Calculated properties

Crystal & Symmetry & System & Method & Volume [Å³ per atom] \\
\hline
nickel trialuminide & R$\bar{3}$m & (0001) biaxial strain, ε = -1.5% & EAM (force field) & 13.9 \\
VYTe$_4$ & P$\bar{6}$m2 & at a pressure of 1.5 GPa & MACE-MPA-0 (machine-learned potential) & 29.7 \\